Calculated properties

1. lithium aluminum nitride (Li₃AlN₂) (Ia3̄, #206): r²SCAN static dielectric constant κ 9.0
2. Bi₂Cu₂O₂TeS (P4mm, #99), holes: HSE06 with spin–orbit coupling (PF/τ)_max (300 K) 26 ×10¹⁰ W/(m K² s), (PF/τ)_max (600 K) 52 ×10¹⁰ W/(m K² s), (PF/τ)_max (900 K) 70 ×10¹⁰ W/(m K² s)
3. sodium tetrahydroxyborate (NaB(OH)₄) (P2₁2₁2₁, #19): r²SCAN clamped-ion dielectric permittivity ε(∞) 2.28, ionic part of the relative permittivity 3.31, RI 1.51, birefringence Δn 0.028, optical reflectivity at photon energies below Eg 0.041, electronic part of the polarisability (αel) 5.82 Å³ per formula unit; vs observed: NaB(OH)4 (P-1): refractive index = 1.484 (at 589 nm, greatest principal value)
4. KAlAs₂O₇ (P1̄, #2): r²SCAN root-mean-square displacement of K along one axis at 298 K 0.197 Å, root-mean-square displacement of Al along one axis at 298 K 0.071 Å, root-mean-square displacement of As along one axis at 298 K 0.069 Å, root-mean-square displacement of O along one axis at 298 K 0.094 Å
5. BaAl₂Si₂ (Pnma, #62), electrons as charge carriers: HSE06 with spin–orbit coupling (PF/τ)_max (300 K) 3.1 ×10¹⁰ W/(m K² s), (PF/τ)_max (600 K) 9.5 ×10¹⁰ W/(m K² s), (PF/τ)_max (900 K) 17 ×10¹⁰ W/(m K² s)
6. Y₂MnPdO₆ (P2₁/c, #14): r²SCAN+U mean on-site force constant Φii of Y 197 N/m, mean on-site force constant Φii of Mn 415 N/m, mean on-site force constant Φii of Pd 255 N/m, mean on-site force constant Φii of O 169 N/m
7. ZnNi₂O₄ (I4₁/a, #88), T/K = 300: r²SCAN+U phonon thermal conductivity along the a axis 21 W/(m K), lattice thermal conductivity κl in the b direction 21 W/(m K), lattice thermal conductivity along [001] 23 W/(m K)
8. CaIn₂P₂ (P6₃/mmc, #194): r²SCAN with spin–orbit coupling (remark: The undoped crystal's own electrons and holes change the coefficient by 10 μV/K or more up to 10¹⁸ per cm³ at 900 K, and the second set's often at heavier doping and lower temperature too. Those values hang on the gap, and on giving electrons and holes the same relaxation time. r2SCAN usually makes a gap too narrow. HSE06 gives these bands a gap of 1.12 eV) intrinsic carrier concentration at 600 K 7.6e+15 cm⁻³, intrinsic carrier concentration at 900 K 2.5e+17 cm⁻³